Simulation summary

Formula	System	Method	Remark	EIS − E(site⁰) − E(H2, gas) [eV]	Energy of the transition state with respect to the neutral site plus free H2 [eV]	FS energy referenced to the separated reactants, neutral site and gas-phase H2 [eV]
O vacancy near the amorphous HfO2/amorphous SiO2 interface (model 2)	5.3 Å into the amorphous SiO2 from interface 1, total charge 0, reaction: Si-Si + H2 → Si-H + H-Si	RPBE	one path at one site in one model; not checked against measurements	0.30	2.09	-0.53
V_O near the interface of amorphous Al2O3 deposited on monolayer MoS2	2.1 Å into the amorphous Al2O3 from interface 1, total charge 0, reaction: the O vacancy + H2 → 2 H on its cations	r2SCAN+rVV10	one path at one site in one model; may include a change elsewhere in the stack; not checked against measurements	0.36	0.75	-0.64